Calculated properties

α-Al2O3 (R-3c), C on O's site next to Mg on Al's site, charge -1, spin 1, about C1 symmetry, nucleus: C with 3 Al at 1.90 to 2.07 Å and 1 Mg at 2.20 Å, part of the defect and with the most spin by DD-PBE0 on HSE06 geometries -> isotropic ¹³C hyperfine coupling a 21.9 MHz, axial ¹³C hyperfine coupling b (A∥ = a + 2b) -35.7 MHz, net spin on the atom (in its Voronoi cell) 1.490 electrons
SiC (P6_3mc), interstitial sodium at the (0001) quadruple Shockley stacking fault, (4,4) in Zhdanov notation,, 4H polytype, Zhdanov symbol read towards the Si-terminated face, charge state q = +1 by PBEsol on rescaled r²SCAN geometries (VASP) (remark: not checked against measurements; uncertain by about 0.01 eV from the potential step across the fault) -> segregation energy (on the lowest site near the fault's middle, negative if bound, from the side of the polar fault on which the guest's energy is lower) 0.125 eV